First-principles data

## 1T-Gd2CCl2
DFT-LDA results
maximum spin magnetic moment on a single atom: 6.934 μ_B

## CaMgMo2N6 (P1), (010)-plane biaxial strain: +2%
r2SCAN meta-GGA results
unit cell dimension a: 3.511 angstrom
lattice parameter b: 5.649 angstrom
length of lattice vector c: 7.544 angstrom
D_calc: 3.946 g/cc
average nearest-neighbor distance ⟨dNN⟩: 1.824 angstrom
shortest Ca–X distance (X in the first shell): 2.397 angstrom

## PtGe6S2Se5 (C2/m)
HSE06 hybrid DFT results
calculated min. direct gap: 0.383 eV

## Pt2ZnPb2 (P-3m1)
PET-OMat-S (machine-learned potential) results
remark: without LO-TO splitting
highest Γ-point phonon frequency: 190 cm^-1

## InGaS3 (P61), under 4.5 GPa
SCAN results
remark: doubtful
average electron effective mass: 0.24 m0

## Sr2ZrO2Te2 (I4/mmm)
DFT (PBEsol) results
isotropic aggregate VS: 2.708 km/s
elastic Debye temperature θD: 316.9 K

## Si2HCl5 (P21/c), under 1 GPa
vdW-DF2 results
hole conductivity effective mass (directional harmonic mean): 2.496 m0

## CoGe2 (C2/m)
r2SCAN meta-GGA results
unit cell dimension a: 8.319 angstrom
lattice parameter b: 3.394 angstrom
length of lattice vector c: 7.016 angstrom
D_calc: 7.924 g/cc
average nearest-neighbor distance ⟨dNN⟩: 2.393 angstrom
lattice parameter β (conventional cell): 120.2 degrees
experiment: CoGe2 (face-centered orthorhombic): density 7.5 g/cm³